When the gas-phase dissociation InMe(iBu) → InMe + iBu is calculated with PBE0-D3(BJ)//ωB97X-D3(BJ) (remark: not checked against measurements), the bond dissociation energy at 0 K is 0.96 eV.
When BaTiO₃ (perovskite, 8 f.u.) with 1 Y-for-Ti and 1 Ta-for-Ti substitutions (lowest-energy configuration found, relaxed to zero stress, space group Cm) is calculated with DD-PBE0 on r2SCAN+rVV10 geometries (remark: not checked against measurements), the calculated energy band gap is 3.81 eV.
When Al segregated at the Σ7 (321)[1̄11] symmetric tilt grain boundary in fcc Rh (most stable solute configuration, Γ = 1/0.81 atoms/nm²) is calculated with r2SCAN meta-GGA, the smallest Al-Rh spacing around the Al solute is 2.44 Å, the Bader charge of solute Al is 2.09 e and the Voronoi volume of the Al solute is 13.6 Å3.
When a suspended (110)-oriented film, 0.68 nm in thickness, of MoSi₂ [I4/mmm] (thickness: 3 atomic layers, top-side adsorbate: ordered H at 5.6 atoms/nm², temperature: 300 K, transport direction: [11̄0]) is calculated with RPBE on rescaled r2SCAN geometries (remark: not checked against measurements), the Sharvin conductance per unit width is 3.24 G₀/nm, the Sharvin conductance per unit cross section G_Sh/A is 0.366 ×10¹⁵ S/m², the per-area ballistic conductance ratio (G/A)/(G/A)_bulk is 3.16, the conductivity ratio σ/σ_bulk assuming equal, constant relaxation times is 2.01 and the ballistic conductance relative to the clean film along the same crystal direction is 0.581.
When an O atom (of a hydroxyl; neighbours Ga at 1.90 Å (which has 4 O), Zn at 2.04 Å (4 O); H at 0.981 Å; 0.98 Å from the defect) at interstitial H (charge +1; as a hydroxyl; nearest metals Ga at 2.4 Å, Zn at 2.6 Å, In at 2.6 Å, Ga at 3.1 Å and Ga at 3.5 Å) in non-crystalline In–Ga–Zn oxide with [In]:[Ga]:[Zn] = 1:1:4 (spectrum broadened by 1 eV, photon energies calibrated using the experimental ZnO peak) is calculated with LAK with a full core hole on r2SCAN geometries (remark: such values missed their lab check; a learned potential made the glass), the rising-edge energy at 0.25 Mb in the O K-edge absorption spectrum is 533.77 eV, the center of gravity of the O K-edge absorption from 528 to 548 eV is 539.27 eV, the energy of the 1st of 3 peaks in the oxygen K-edge X-ray absorption spectrum is 536.0 eV, the hν at the 2nd of 3 O K-edge absorption maxima is 538.4 eV and the energy of the 3rd of 3 peaks in the O K-edge XAS spectrum is 546.8 eV.
We ran B2GP-PLYP-D3(BJ)//ωB97X-D3(BJ) on the gas-phase dissociative electron attachment e⁻ + Zr(NMe2)2(OH) → Zr(NMe2)(OH) + NMe2⁻ (remark: not checked against measurements; a ground state's spin is unsure) and found that its thermochemical threshold at 0 K is 3.63 eV.
When the gas-phase reaction GaCl3(thf) → GaCl3 + THF (thf: tetrahydrofuran) is calculated with ωB97M-V//PBE0-D3(BJ) (remark: this method missed its lab check), the enthalpy of bond dissociation at 298 K is 117.7 kJ mol⁻¹, the Δ_rG (298 K, 1 bar) is 70 kJ mol⁻¹, the Δ_rG (500 K, 1 bar) is 36 kJ mol⁻¹ and the Δ_rG (700 K, 1 bar) is 3 kJ mol⁻¹.
When the etch step (*O)2Si(OH)2 + HBr(g) → (*O)2SiBr(OH) + H2O(g) (HBr replacing OH) on α-quartz SiO2(0001) with 9.7 geminal silanols per nm² (1.44 nm² cell) is calculated with r2SCAN+rVV10, the new Si–Br bond length in the product is 2.22 Å.
We ran r2SCAN+rVV10 on 1,3-dimethylimidazol-2-ylidene adsorbed on bare Co(0001) (molecular adsorption, coverage 1.19 nm⁻²) and found that its substrate deformation energy E_def,sub is 0.30 eV, its E(adsorbate in adsorbed geometry) − E(relaxed free adsorbate) is 0.14 eV, its interaction energy of the deformed adsorbate and surface is -2.57 eV and its non-local dispersion part of the adsorption energy is -0.53 eV.
We ran RPBE ΔSCF on r2SCAN+rVV10 geometries on a Sn atom (bonded to 4 N) of gaseous tetrakis(ethylmethylamido)tin (Sn(NEtMe)4) (in the isolated-molecule limit) and found that its core-level Sn 3d5/2 binding-energy shift (relative to Sn bonded to 4 C in gaseous SnMe4) is 0.11 eV.
We ran ωB97X-D3(BJ) on gaseous FeCpCl(CO)2⁻ (doublet, anion of: dicarbonylchloro(cyclopentadienyl)iron) and found that its shortest distance from the central iron atom to a ligand carbon atom is 1.771 Å, its largest Fe–C separation between centre and ligand is 2.215 Å, its Fe-Cl internuclear distance is 2.671 Å, its ∠C–Fe–C is 94 °, its angle between the Fe–C and Fe–Cl bonds is 88 ° and its C–Fe–Cp bond angle is 129 °.
When gaseous SiO(OH) (name: hydroxooxosilicon) is calculated with binary-encounter-Bethe (BEB) theory on Hartree-Fock orbitals with an ωB97M-V threshold (remark: not checked against measurements), the electron-impact total ionization cross section (TICS) at 12 eV is 0.110 Å², the electron-impact total ionization cross section (TICS) at 15 eV is 0.575 Å², the electron-impact total ionization cross section (TICS) at 20 eV is 1.70 Å², the electron-impact total ionization cross section (TICS) at 30 eV is 3.53 Å², the electron-impact total ionization cross section (TICS) at 50 eV is 5.20 Å² and the electron-impact total ionization cross section (TICS) at 70 eV is 5.71 Å².